Calculated properties

Hf3Zr3TiN7 [I4mm], carbon on the nitrogen site (C_N) (site 5 of 7), 14.3% C substitution | DFT (r2SCAN) | lattice constant a: 3.209 Å | lattice constant c: 31.75 Å | mean distance from the doped site to its 6 nearest neighbours: 2.275 Å | change in volume per atom: 1.107 %